DFT results

K2UO4 (I4/mmm), (001) surface, 6.6 Å film; HSE12; computed Eg (direct): 4.588 eV
monoclinic ordered In2S1.5Se1.5(100) surface (C2), slab thickness = 9.8 Å; HSEsol; computed Eg (direct): 1.517 eV
Ag2Cu7 (P-31m), (11-20) surface, 9.1 Å film; PET-OMat-S (machine-learned potential); E_surf: 1.2 J/m2
Hf3Cu (P4/mmm), Zn substituting for Cu, 1 in 8; BEEF-vdW; N(E) within ~0.4 eV of EF: 0.936 states/eV per atom
Ga5P3As2 (Imm2), neutral Ga vacancy (next to 3 As and 1 P), 50-atom cell, from the pure elements; PET-OMat-S (machine-learned potential); E_f: 3.1 eV
hexagonal In1 S2 Sc1 (P6_3/mmc), point defect Te_S, 1 in every 16 substituted; AM05 (remark: doubtful: it includes the strain energy of another functional's geometry); substitution energy: 1.4 eV
tetragonal ordered Sn0.125Ge0.625Si0.25 (I-4); r2SCAN meta-GGA; mean atomic volume: 23 Å³ per atom
tetragonal Ag1 Li1 Sc2 Se4 (I-4); HSE06 hybrid DFT; E_f: -1.4 eV atom⁻¹
ScRuGa (P-62m); DFT-LDA; N(E) within ~0.4 eV of EF: 0.560 states/eV per atom
monoclinic silver permanganate(010) surface (P2_1/c), slab thickness = 4.2 Å; PBEsol+U (remark: doubtful: it includes the strain energy of another functional's geometry); E_surf: 0.3 J/m2
hexagonal Ag1 Ge2 La2 Pd1 (P-6m2), neutral point defect N_i, supercell of 24 atoms; r2SCAN+SOC; N(E) within ~0.4 eV of EF: 0.542 states/eV per atom
trigonal Hf2 Te6 Ti1 (P-31m); HSE06+D3(BJ) (remark: doubtful: it includes the strain energy of another functional's geometry); E_f: -0.9 eV atom⁻¹
monoclinic Ag2 W5 (C2/m); PET-OMAD-S (machine-learned potential); bulk modulus K: 229 GPa
monoclinic Ga2 S1 Se2 (Cm); HSE06 hybrid DFT; computed energy gap: 1.6 eV
trigonal Hf3 S10 Ta1 Zr1 (P3m1), vanadium at the Hf position (site 2 of 3), 1 in every 9 substituted; r2SCAN+D3(BJ); N(E) within ~0.4 eV of EF: 0.184 states/eV per atom; spin polarization near the Fermi level: 38.40 %; net spin magnetisation per cell: 2.767 Bohr magnetons; maximum local spin moment: 1.402 Bohr magnetons
tetragonal ruthenium dioxide (P4_2/mnm), point defect Br_O, 1 in every 16 substituted; GGA-PBEsol; N(E) within ~0.4 eV of EF: 0.650 states/eV per atom